Computed values

RPBE//rev-vdW-DF2 run on reaction Ru(hfac)2(CO)2* → Ru(hfac)(CO)2* + hfac* on Ru(0001) precovered with 3.8 CO per nm², 1.59 nm² cell, hfac: hexafluoroacetylacetonate (remark: a lower path may have been missed; DFT didn't follow the whole path; an earlier saddle may be higher) finished: energy of the activated complex relative to the reactant in the gas phase = 2.20 eV